Calculated properties

Q: What does r2SCAN give for an H atom (neighbours In at 1.79 Å (which has 5 O), In at 1.79 Å (5 O); nearest O at 2.45 and 2.49 Å) at interstitial H (charge -1; as H on metal; nearest metals In at 1.8 Å, In at 1.8 Å, Ga at 2.7 Å, Ga at 3.1 Å and In at 3.2 Å) in InGaZnO4 (amorphous) (remark: such values missed their lab check, which had only other elements; a learned potential made the glass; usually not the lowest form at this charge)?
A: The ²H quadrupole coupling C_Q (eQV_zz/h) is 0.105 MHz and the EFG asymmetry parameter η is 0.04.